Task: estimate the r²SCAN+SOC result for WCoB (Pnma) (remark: The undoped crystal's own electrons and holes change the coefficient by 10 μV/K or more up to 10²¹ per cm³ at 300 K, up to 10²¹ at 600 K and up to 10²¹ at 900 K, and the second set's often at heavier doping and lower temperature too. Those values, of which some even have their sign reversed, hang on the overlap, and on giving electrons and holes the same relaxation time. r2SCAN can close a real gap. HSE06 gives these bands no gap).
Answer: undoped Seebeck coefficient (c, 300 K) 10 μV/K, undoped Seebeck coefficient (c, 600 K) 10 μV/K and undoped Seebeck coefficient (c, 900 K) 8 μV/K

Task: estimate the DFT (r2SCAN) result for inverse spinel CuGa$_{2}$O$_{4}$ (Imma, orthorhombic).
Answer: energy of formation -1.68 eV/atom
When CuGa2O4 (Fd-3m) is measured, the formation enthalpy is -1228 kJ/mol (298 K).

Task: estimate the hybrid DFT (HSE06) result for CaPdP$_{2}$O$_{7}$ (Imma, orthorhombic).
Answer: electronic permittivity 3.11, refractive index 1.76, birefringence 0.062, reflectance below the gap 0.076 and electronic polarisability 13.6 Å³ per formula unit

Q: What does r²SCAN+U give for PrMnGeO$_{5}$ (P$\bar{1}$, triclinic) (at 300 K)?
A: The median free path (heat carriers) is 41 nm, the median speed (heat carriers) is 3.0 km/s and the median lifetime (heat carriers) is 12 ps.

Q: What does DFT (r2SCAN) give for GaF$_{3}$ (R$\bar{3}$c, rhombohedral)?
A: The highest polar longitudinal frequency is 666 cm-1.

Task: estimate the HSE06+SOC result for electrons in KZnB3O6 (P-1).
Answer: Seebeck coefficient at 600 K (doping 1e+18 per cm³) -515 μV/K, Seebeck coefficient at 600 K (doping 1e+19 per cm³) -319 μV/K and Seebeck coefficient at 600 K (doping 1e+20 per cm³) -140 μV/K

Q: What does r²SCAN+U give for Ni$_{3}$PtO$_{2}$(BO$_{3}$)$_{2}$ (C2/m, monoclinic) (at 300 K)?
A: The lattice thermal conductivity is 23 W/(m K), the isotopically pure lattice thermal conductivity is 23 W/(m K), the lattice thermal conductivity in 100 nm grains is 12 W/(m K), the lattice thermal diffusivity is 8.0 mm²/s, the isochoric heat capacity is 2.85 MJ/(m³ K) and the heat capacity weighted anharmonic linewidth percent of frequency is 0.93.

Q: What does HSE06+SOC give for holes in TiS$_{3}$ (Cmcm, orthorhombic)?
A: The highest power factor over relaxation time (with a coefficient of at least 100 microvolt per K, 300 K) is 4.7 ×10¹⁰ W/(m K² s) and the highest power factor over relaxation time (with a coefficient of at least 100 microvolt per K, 600 K) is 13 ×10¹⁰ W/(m K² s).